According to PBEsol on r²SCAN+rVV10 geometries, a short-circuited metal-insulator-metal stack (metal: Mo(110), insulator: wurtzite Al$_{0.67}$Sc$_{0.33}$N(0001)) (8 cation planes thick, ordered alloy with zigzag chains of the rarer cation, bcc Mo strained to fit the film, abrupt single-domain model, with Al in place of the metal of the electrode's first plane at its top interface, at the top electrode) (remark: the same calculation in r2SCAN+rVV10 missed its lab check; an electrode reconstructed; includes any change in the interface's bonding) has a switching-induced shift of the electron injection barrier (P away from minus toward the electrode) of -0.58 eV.

According to DFT-HSE06, the Ge$_{\mathrm{Al}}$-C$_{\mathrm{O}}$ associate in sapphire (alumina) (charge 0, spin 1/2, about C1 symmetry, nucleus: Al with 5 O at 1.88 to 2.03 Å and 1 C at 1.91 Å, 1.91 Å from the atom with the most spin) (remark: the isotropic part lacks core polarization) has a smallest-magnitude principal component of A(²⁷Al) of -19.3 MHz, an intermediate-magnitude principal value of the ²⁷Al hyperfine tensor of -25.8 MHz and a largest-magnitude principal component of A(²⁷Al) of -26.2 MHz.